Compound, Symmetry, Theory, Remark, Highest phonon wavenumber at q = 0 (without LO–TO splitting) [1/cm]
Rb2NiH4, "I4/mmm, No. 139", GAM, without LO-TO splitting, 1684
Ba2PtPd, "P21/m, No. 11", SG4, without LO-TO splitting, 126
In5As2Sb3, "Imm2, No. 44", DFT (PBEsol), without LO-TO splitting, 210
Zr10Ga6N, "P-31m, No. 162", MACE-MPA-0 (machine-learned potential), without LO-TO splitting, 349
Sc2AgGa, "P4/mmm, No. 123", PET-OMAD-S (machine-learned potential), without LO-TO splitting, 212
Ta2NbC3, "Cmcm, No. 63", MACE-MPA-0 (machine-learned potential), without LO-TO splitting, 610
Ag8Sn, "I4/mmm, No. 139", DFT (PBEsol), without LO-TO splitting, 150
Cd3Hg2S5, "Imm2, No. 44", PET-OMat-S (machine-learned potential), without LO-TO splitting, 271
RhCo, "I41/amd, No. 141", DFT (r2SCAN), doubtful; without LO-TO splitting, 236
CoPt5Cu4, "P4/mmm, No. 123", DFT (r2SCAN), without LO-TO splitting, 247
Ag2Al7, "P-31m, No. 162", EAM (force field), without LO-TO splitting, 266
SrRuIrSi2, I-4m2, MACE-MPA-0 (machine-learned potential), without LO-TO splitting, 354
WP4, "C2/c, No. 15", PET-MAD-S 1.6 (machine-learned potential), without LO-TO splitting, 509
Cd2HgS2Te, I-4m2, Stillinger-Weber (force field), without LO-TO splitting, 354
HfSnS2, R-3m, PET-MAD-S 1.6 (machine-learned potential), without LO-TO splitting, 351
Zn2InSb2, "P-3m1, No. 164", DFT (PBEsol), without LO-TO splitting, 152
CoPt2Pd, "R-3m, No. 166", EAM (force field), without LO-TO splitting, 251
HfNbMnCo, "F-43m, No. 216", DFT (PBEsol), without LO-TO splitting, 224
BaAuBiSe3, P21/m, PET-OMAD-S (machine-learned potential), without LO-TO splitting, 196
Ni7Cu2, P-62m, DFT (r2SCAN), without LO-TO splitting, 290
CaZn2GaSi, "I-4m2, No. 119", PET-OMat-S (machine-learned potential), without LO-TO splitting, 224
Ba2HgAsBi, "Cmc21, No. 36", SevenNet-l3i5+D3(BJ) (machine-learned potential), without LO-TO splitting, 139
Ti3GaN, "P4/mbm, No. 127", PET-OMat-S (machine-learned potential), without LO-TO splitting, 627
BaMgAu2Zn2, "P-3m1, No. 164", PET-OMAD-S (machine-learned potential), without LO-TO splitting, 215
HfCoSi, P4/nmm, SevenNet-l3i5 (machine-learned potential), without LO-TO splitting, 395
Ti2Ni2CuAl5, "P4/mbm, No. 127", EAM (force field), without LO-TO splitting, 331
YZrB4, "P6/mmm, No. 191", DFT (PBEsol), without LO-TO splitting, 746
TiTaNb2C3, "R3m, No. 160", DFT (PBEsol), without LO-TO splitting, 679
LaO3, "Cmcm, No. 63", DFT (PBEsol), without LO-TO splitting, 1216
IrIn2, "I4/mcm, No. 140", PET-OMat-S (machine-learned potential), without LO-TO splitting, 197
Au4Cu2Zn3, "C2/m, No. 12", DFT (PBEsol), without LO-TO splitting, 192
Nb6Mn7, R-3m, PET-OMat-S (machine-learned potential), without LO-TO splitting, 284